DFT results

Si(001)–SiO2 interface model 3, Si atom (bonded to 3 O at 1.62 to 1.64 Å and 1 Si at 2.43 Å; 5.8 Å from the defect's centre; 1.4 Å into the amorphous SiO2 from the interface) at a regular Si-Si bond with added H (charge +1; 1.1 Å into the Si from the interface) in a stack | r²SCAN ΔSCF on HSE06 geometries (remark: atoms' shifts narrowly missed their lab check; one small model of the interface; the named bond stays whole, and another breaks; the frozen core made Si's shifts 12% too large in test molecules; includes this model's interface dipole) | Si 2p binding energy shift with respect to the average in the interior of defect-free silicon: 3.37 eV
amorphous HfO2 on amorphous SiO2, Si atom (bonded to 3 O at 1.66 to 1.70 Å and 1 Hf at 2.86 Å; 1.4 Å from the defect's centre; 0.9 Å into the amorphous SiO2 from the interface) at an O vacancy (charge 0; 0.3 Å into the amorphous HfO2 from the interface) in a stack | HSE06 ΔSCF (remark: atoms' shifts narrowly missed their lab check; one small model of the interface; the frozen core made Si's shifts 12% too large in test molecules) | silicon 2p binding energy minus its average over the interior of the amorphous SiO2 lacking the defect: -1.67 eV
4H-SiC(11-20) with an overlayer of SiO2, Si atom (bonded to 3 C at 1.86 to 1.99 Å; 1.8 Å from the defect's centre; 2.4 Å into the 4H-SiC from the interface) at a C vacancy (charge 0; 3.8 Å into the 4H-SiC from the interface) in a stack | r²SCAN ΔSCF on HSE06 geometries (remark: atoms' shifts narrowly missed their lab check; one small model of the interface; the frozen core made Si's shifts 12% too large in test molecules) | Si 2p CLS vs. the same atom with the defect absent: -0.49 eV
diamond cubic Si, Se_Si–Se_Si center, charge 0, atom: Si with 3 Si at 2.32 to 2.34 Å and 1 Se at 2.41 Å, 2.4 Å from the defect | HSE06 ΔSCF on r²SCAN geometries (remark: such values missed their lab check; one k-point can split like atoms by about 0.3 eV; the frozen core may make Si's shifts 10 to 20% too large; less sure, as charge may have moved towards the hole) | Si 2p XPS chemical shift relative to the defect-free host: 0.28 eV
Si3N4 capped with SiO2, Si atom (bonded to 3 N at 1.76 to 1.84 Å; 1.4 Å from the defect's centre; 1.3 Å into the amorphous Si3N4 from the interface) at an O vacancy (charge 0; 0.4 Å into the amorphous Si3N4 from the interface) in a stack | PBEsol ΔSCF on HSE06 geometries (remark: atoms' shifts narrowly missed their lab check; one small model of the interface; the frozen core made Si's shifts 12% too large in test molecules) | Si 2p CLS vs. the same atom with the defect absent: -0.42 eV | initial-state Si 2p binding energy shift relative to the same atom in the defect-free structure: 0.07 eV | final-state contribution to the Si 2p core-level shift relative to the same atom without the defect: -0.49 eV
β-Si3N4 [P63/m], Bi on Si's site, charge -1, atom: Si with 4 N at 1.62 to 1.78 Å, 2.9 Å from the defect | r²SCAN ΔSCF (remark: such values missed their lab check; the frozen core may make Si's shifts 10 to 20% too large) | Si 2p XPS chemical shift relative to the defect-free host: -1.51 eV | initial-state Si 2p binding-energy shift with respect to the pristine crystal: -1.50 eV | final-state term of the Si 2p CLS (referenced to the defect-free bulk): -0.01 eV
Si4O5N2 on Si(001), Si atom (bonded to 1 O at 1.65 Å and 3 Si at 2.34 to 2.38 Å; 5.0 Å from the defect's centre; 2.3 Å into the Si from the interface) at interstitial H (charge 0; spin moment 1 μB; 0.4 Å into the Si from the interface) in a stack | r²SCAN ΔSCF on HSE06 geometries (remark: atoms' shifts narrowly missed their lab check; one small model of the interface; the mean of any spin-split line; the frozen core made Si's shifts 12% too large in test molecules) | Si 2p binding energy shift with respect to the average in the interior of defect-free silicon: 0.53 eV